Simulation summary

When the gas-phase dissociative ionization e⁻ + SnCl4(py) → SnCl4 + pyridine⁺ + 2 e⁻ (py: pyridine) is calculated with PBE0-D3(BJ)//ωB97X-D3(BJ) (remark: not checked against measurements), the 0 K thermochemical threshold energy is 9.62 eV.

When the gas-phase dissociative ionization e⁻ + Ru(chd)(CO)2 → Ru(chd)(CO) + CO⁺ + 2 e⁻ (chd: 1,3-cyclohexadiene) is calculated with r2SCAN-D4//ωB97X-D3(BJ) (remark: not checked against measurements), the 0 K thermochemical threshold energy is 16.00 eV.

When the gas-phase dissociative electron attachment e⁻ + Ge(iPr)Cl3 → GeCl3⁻ + iPr is calculated with ωB97M-V//ωB97X-D3(BJ) (remark: not checked against measurements), the 0 K thermochemical threshold energy is -0.73 eV.

We ran ωB97M-V//ωB97X-D3(BJ) on dissociative electron ionisation of isolated TaO(NH2)3 (products: TaO(NH2)2, NH2⁺, 2 e⁻) (remark: not checked against measurements) and found that its 0 K thermochemical threshold energy is 15.57 eV.

We ran B2GP-PLYP-D3(BJ)//ωB97X-D3(BJ) on dissociative electron capture by RuBr to give Ru + Br⁻ in the gas phase (remark: not checked against measurements; includes a large, rough spin-orbit shift; an atom's spin-orbit lowering may be too small) and found that its 0 K thermochemical threshold energy is 0.00 eV.

When the gas-phase ion-pair formation e⁻ + BCl(NMe2)2 → B(NMe2)2⁺ + Cl⁻ + e⁻ is calculated with PBE0-D3(BJ)//ωB97X-D3(BJ) (remark: not checked against measurements), the 0 K thermochemical threshold energy is 6.63 eV.

We ran B2GP-PLYP-D3(BJ)//ωB97X-D3(BJ) on the gas-phase dissociative electron attachment e⁻ + Hf(SiMe3)(OMe)3 → Hf(OMe)3 + SiMe3⁻ (remark: not checked against measurements) and found that its 0 K thermochemical threshold energy is 2.10 eV.

When the gas-phase ion-pair formation e⁻ + B(vinyl)2 → B(vinyl)⁺ + C2H3⁻ + e⁻ is calculated with r2SCAN-D4//ωB97X-D3(BJ) (remark: not checked against measurements), the 0 K thermochemical threshold energy is 12.13 eV.

When the gas-phase reaction e + TiF2 → TiF + F⁺ + 2e is calculated with ωB97M-V//ωB97X-D3(BJ) (remark: not checked against measurements), the 0 K thermochemical threshold energy is 23.82 eV.

When the gas-phase ion-pair formation e⁻ + CHFI2 → CHFI⁺ + I⁻ + e⁻ is calculated with B2GP-PLYP-D3(BJ)//ωB97X-D3(BJ) (remark: not checked against measurements), the 0 K thermochemical threshold energy is 7.21 eV.

We ran PBE0-D3(BJ)//ωB97X-D3(BJ) on the gas-phase dissociative ionization e⁻ + WCl5(SMe2) → WCl5⁺ + Me2S + 2 e⁻ (remark: not checked against measurements) and found that its 0 K thermochemical threshold energy is 9.58 eV.

When the gas-phase dissociative ionization e⁻ + SnH(NMe2)2 → SnH(NMe2) + NMe2⁺ + 2 e⁻ is calculated with ωB97M-V//ωB97X-D3(BJ) (remark: not checked against measurements; a ground state's spin is unsure; the ion is taken intact, though it has a lower isomer), the 0 K thermochemical threshold energy is 9.79 eV.